Computed values

PBEsol predicts that a lone iridium adatom on the graphene surface (remark: the same calculation in r2SCAN+rVV10 missed its lab check on barriers) has an E$_{d}$ (hopping, easiest direction) of 0.061 eV. RPBE gives a single Cu adatom on Cu(111) with a 3:1 Cu:Au mixed surface layer (remark: not checked against measurements; the added element's arrangement is assumed) an E$_{d}$ (hopping, easiest direction) of 0.209 eV. r2SCAN+rVV10 predicts that a single N adatom on the Ni(111) surface (remark: this method missed its lab check on barriers) has an E$_{d}$ (hopping, easiest direction) of 0.555 eV. PBEsol gives Cu/Pd(2 ML)/W(110) (single adatom, pseudomorphic film) (remark: not checked against measurements; the added element's arrangement is assumed) an E$_{d}$ (hopping, easiest direction) of 0.538 eV. RPBE predicts that a single Rh adatom on Rh(111) under 3% of biaxial tension (remark: not checked against measurements; the program warned about an electronic state; functionals disagree on its spin) has an E$_{d}$ (hopping, easiest direction) of 0.271 eV. RPBE gives a single W adatom on Ru(10-10) (remark: the same calculation in r2SCAN+rVV10 missed its lab check on barriers; the program warned about an electronic state; the slab's magnetism may be an artefact) an E$_{d}$ (hopping, easiest direction) of 0.453 eV, an E$_{a}$ for hopping along the second-fastest diffusion direction of 1.198 eV and an adatom–substrate atom exchange barrier of 1.450 eV. PBEsol gives a single Cu adatom on the Nb(110) surface (remark: the same calculation in r2SCAN+rVV10 missed its lab check on barriers) an E$_{d}$ (hopping, easiest direction) of 0.276 eV. PBEsol predicts that a Mo monomer on a pseudomorphic Ta monolayer supported on Mo(110) (remark: not checked against measurements; the added element's arrangement is assumed) has an E$_{d}$ (hopping, easiest direction) of 0.499 eV.